Calculated properties

formula & space group & case & theory & remark & result \\
\hline
titanium monosilicide & #62 & silicon-site niobium (Nb$_{Si}$), rich limits set by the pure elements or spontaneous vacancies, ignoring other compounds & PBEsol on r²SCAN geometries & not checked against measurements & Nb impurity formation energy in the Ti-rich limit, referenced to bulk Nb 1.69 eV; Nb impurity formation energy in the Si-rich limit, referenced to bulk Nb 3.40 eV \\
Mn_Si substitutional defect at the (101) twin boundary in MnP-type NiSi & - & substituting on the most compressed Si site, one solute atom per 1.01 nm² & r2SCAN & not checked against measurements & solute binding energy relative to a substitutional site in bulk NiSi, negative if bound -0.20 eV \\
gaseous ZnMe(CH2tBu) & - & name: methyl(neopentyl)zinc & G0W0@ωB97X-D3(BJ)//ωB97X-D3(BJ) & not checked against measurements & negative of the energy of occupied level 8 relative to vacuum, counted from the highest, degenerate levels grouped 13.7 eV; negative of the energy of occupied level 9 relative to vacuum, counted from the highest, degenerate levels grouped 14.0 eV; negative of the energy of occupied level 10 relative to vacuum, counted from the highest, degenerate levels grouped 15.1 eV; negative of the energy of occupied level 11 relative to vacuum, counted from the highest, degenerate levels grouped 15.3 eV; negative of the energy of occupied level 12 relative to vacuum, counted from the highest, degenerate levels grouped 16.3 eV; negative of the energy of occupied level 13 relative to vacuum, counted from the highest, degenerate levels grouped 16.5 eV \\
am-In$_{2}$O$_{3}$ & - & In atom (with a share of the trapped electrons; neighbours O at 2.14, 2.18, 2.19 and 2.24 Å; nearest metal In at 3.04 Å; 4.88 Å from the defect) at interstitial H (charge -1; as a hydroxyl; nearest metals In at 2.3 Å, In at 2.7 Å, In at 2.7 Å, In at 2.8 Å and In at 3.1 Å) & HSE06 ΔSCF on r²SCAN geometries & not checked against measurements; a learned potential made the glass; it may ionize in a larger cell; metals trap two of the electrons, and in HSE06 such forms are almost never as stable as charge +1; includes a lasting rearrangement of the glass; without the cell's charged background, about 0.2 eV higher per unit of positive charge & indium 3d core-level binding energy minus its mean value in the film without defects -0.41 eV \\
rutile SnO2 & P42/mnm & Sc on Sn's site, net spin 2 μB at charge +1 and 1 μB at charge 0 & r2SCAN & a lower electronic state was found; one charge would lose its carrier to a band; depends on the cell's size; such values missed their lab check & reorganization energy in charge state +1, from the optimized geometry of charge state 0 0.31 eV; Huang–Rhys factor on the q = +1 potential energy surface, starting from the q = 0 structure 4.6; 1D effective phonon energy ħΩ, charge +1, +1/0 CCD 28 meV; reorganization energy in charge state 0, from the optimized geometry of charge state +1 0.31 eV; Huang–Rhys factor on the q = 0 potential energy surface, starting from the q = +1 structure 4.6; 1D effective phonon energy ħΩ, charge 0, +1/0 CCD 28 meV \\
zircon (ZrSiO$_{4}$) & - & zirconium-site boron (B$_{Zr}$) & r²SCAN with HSE06 band edges + a polaron self-interaction correction & the host's gap may be too narrow; the carriers probably lie mostly on the host's atoms; this method missed its lab check & acceptor level (0/−) above E$_{v}$ 1.75 eV; acceptor level (0/−) below E$_{c}$ 4.70 eV \\
amorphous Ga-Zn oxide (Ga:Zn = 2:1) & - & O atom (bonded to 2 Ga and 1 Zn at 1.84 to 2.14 Å), defect-free, quenched sample 5 & r2SCAN & such values missed their lab check; a learned potential made the glass & ¹⁷O QCC (C_Q) 4.46 MHz; quadrupolar asymmetry parameter η$_{Q}$ 0.18 \\
Zn$_{2}$SiO$_{4}$ in non-crystalline form & - & reaction Si-O + H2 → Si-H + H-O of one molecule with one Si-O bond, at one 1.6 Å bond picked for a low transition state, with the attacked Si bonded to 4 O, and the leaving O to 1 Si and 1 Zn at an angle of 109° to the bond & transition-state theory on r²SCAN+rVV10 & not checked against measurements; a learned potential made the glass; the search is unsure in glasses with a metal; reducing the cations instead may be far more favourable; the highest of 2 saddles; rough, as the saddle's unstable mode wasn't resolved; a higher saddle may lie on the way; no tunnelling or back reaction & log10 of the reaction rate per bond in s⁻¹ at 400 °C, in equilibrium with the gas at 1 bar -3.2; log10 of the reaction rate per bond in s⁻¹ at 900 °C, in equilibrium with the gas at 1 bar 0.8 \\
reaction Ru(EtCp)(dmpd)* → Ru(CH3C(CH2)CHC(CH2)CH2)(EtCp)* + H* on Ru(10-15) precovered with 1.2 dmpd per nm² & - & 1.69 nm² cell, dmpd: 2,4-dimethylpentadienyl & r²SCAN+rVV10//rev-vdW-DF2 & the same calculation in rev-vdW-DF2 missed its lab check on clean surfaces' barriers & barrier height from the adsorbed reactant to the transition state 0.60 eV; energy of the activated complex relative to the reactant in the gas phase -2.09 eV \\
wurtzite-structure GaN containing 16.7 at.% calcium and 16.7 at.% hafnium relative to total cations & - & (0001) film at -2% biaxial strain, one quasi-random Ga32Ca8Hf8N48 cell, uniform polarization reversal through the layered hexagonal structure & r²SCAN+rVV10 & - & average volume per cation in the transition-state structure 25.09 Å^3; lattice parameter ratio c/a of the transition-state structure 1.641; theoretical band gap (at the transition state) 1.83 eV \\
AlH(CH$_{3}$)* → Al(CH$_{3}$)* + H* step on a θ-CuAl$_{2}$(101) slab with mixed Al/Cu termination & - & - & harmonic transition-state theory on r²SCAN+rVV10//rev-vdW-DF2 & the same calculation in rev-vdW-DF2 missed its lab check on barriers & lg(k$_{fwd}$/s⁻¹) at 200 °C 11.5; lg(k$_{fwd}$/s⁻¹) at 300 °C 11.8; lg(k$_{fwd}$/s⁻¹) at 400 °C 12.1; log10 of the reverse reaction rate per site in s⁻¹ at unit coverages and 300 °C 8.6 \\
α-cristobalite SiO2(101) with 4.9 single silanols per nm² & - & loss peak (mostly the symmetric C-H stretch of CH3 bonded to Si) in the infrared difference spectrum (after less before, reacting groups only, field normal to the surface, 20 cm-1 line width) of the step O-SiMe3* + MoO2Cl2 → O-MoO2Cl* + SiMe3Cl (earlier: SiMe3(NMe2) binds at O-H and loses NMe2 as HNMe2), 1.6 nm² cell & r²SCAN+rVV10 & such values missed their lab check in r2SCAN+rVV10; the product may have lower forms & harmonic frequency 3010 cm^-1 \\
Zr-site co-substituted BaZrO$_{3}$ perovskite (1 Y + 1 Ta, 8-f.u. cell) & - & lowest arrangement found, stress-free, space group P4/m, pseudocubic axes a ≤ b ≤ c & PBEsol & the same calculation in r2SCAN+rVV10 missed its lab check; its force constants are noisier than usual & soft-mode frequency (E ∥ a) 86 cm^-1; soft-mode frequency ω$_{s}$ in the b direction 86 cm^-1; soft-mode wavenumber along c 109 cm^-1; ratio of the soft-mode dielectric strength to the ionic permittivity along a 0.43; soft-mode dielectric strength normalised to the sum over all polar phonons (E ∥ b) 0.43; soft-mode dielectric strength normalised to the sum over all polar phonons (E ∥ c) 0.16 \\
gallium nitride & - & fluorine–manganese complex (F$_{i}$–Mn$_{Ga}$), in its lowest form at each charge & r2SCAN & not checked against measurements & ΔV$_{rel}$ (q = -1, E$_{F}$ = E$_{V}$) 8.9 Å^3; V$_{rel}$ (q = -1, E$_{F}$ = CBM) 3.2 Å^3; dE_f/dε_∥ ((001) biaxial strain, tension positive, charge state -1, E$_{F}$ = E$_{VBM}$) -125 meV/%; strain derivative of the defect formation energy for uniaxial stress along [100] (tensile strain positive), charge state -1, E$_{F}$ at the VBM, minimum over defect orientations -57 meV/%; strain coefficient of the formation energy (tension positive) for uniaxial loading along [100] with free lateral relaxation, most positive over orientations, charge -1, Fermi level at E$_{V}$ -35 meV/% \\
dimerized Si$_{0.5}$Ge$_{0.5}$(100) (2×1) with one Cl adsorbed on every dimer atom & - & one impact of a neutral 50 eV Ar atom, incident at 75° from the normal, on a line that passes 1.85 Å from Cl 1.9 Å above the top and 1.08 Å from Cl 2.0 Å above the top, slab at 0 K, depths below the host's highest atom, negative above it & r²SCAN molecular dynamics & one trajectory, not a mean & ΔPE at 0.8 fs -0.02 eV; ΔPE at 5 fs -0.01 eV; ΔPE at 9.2 fs 0.01 eV; ΔPE at 13.4 fs 0.02 eV; ΔPE at 17.6 fs 0.00 eV; ΔPE at 21.7 fs -0.02 eV \\
a single Sn adatom at a B step (with a triangular microfacet) of Ag(111) & - & - & transition-state theory on PBEsol with r²SCAN+rVV10's prefactor & the same calculation in r2SCAN+rVV10 missed its lab check on barriers; the adatom is metastable, as it's lower once it enters or rearranges the surface; the prefactor is assumed, and may be tenfold off; only a scale, as the barrier is under 3 kT & exchange rate per path for step descent at 25 °C 9.8e+11 s⁻¹; exchange rate per path for step descent at 100 °C 1e+12 s⁻¹; exchange rate per path for step descent at 250 °C 1.1e+12 s⁻¹; exchange rate per path for step descent at 400 °C 1.1e+12 s⁻¹ \\